Computed values

Al2Ga2SnAs2Se (C2) was studied in r2SCAN0, where its formation energy referenced to the I-42m phases of Ga4SnAs2Se and Al4SnAs2Se equals -0.622 meV atom⁻¹.